Simulation summary

| crystal | case | functional | remark | equilibrium defect charge for any Fermi-level position within the band gap of monolayer WS2 [e] |
|---|---|---|---|---|
| O dangling bond (back-bonded to two Hf atoms) with added H near the amorphous HfO2/monolayer WS2 interface | depth in a-HfO2 = 1.2 Å, relative to interface 1 | r²SCAN+rVV10 | one site in one model; shallow levels aren't counted; a lower structure may be missing | 0.00 |